{"formula": "rhombohedral Ge2Sn3", "sg": "R3m", "case": "+4.5% equibiaxial strain in (0001), other strain components zero", "xc": "GGA-PBEsol", "elastic strain energy [meV/atom]": 40.73, "average in-plane stress (tensile positive) [GPa]": 4.361}
{"formula": "TlMnF6", "sg": "R-3", "xc": "AM05", "net magnetization [μB per atom]": 0.50}